Simulation summary

According to r²SCAN, SiO2 (space group P41212) (α-cristobalite structure, in tension along [100], other stresses relaxed) has a distance between the Si-O neighbours that the load stretches most (at 15% tensile strain) of 1.642 Å, a distance between the Si-O neighbours that the load stretches most (at 17.5% tensile strain) of 1.654 Å, a distance between the Si-O neighbours that the load stretches most (at 20% tensile strain) of 1.669 Å, a distance between the Si-O neighbours that the load stretches most (at 22.5% tensile strain) of 1.684 Å, a distance between the Si-O neighbours that the load stretches most (at 25% tensile strain) of 1.701 Å and a distance between the Si-O neighbours that the load stretches most (at 27.5% tensile strain) of 1.717 Å.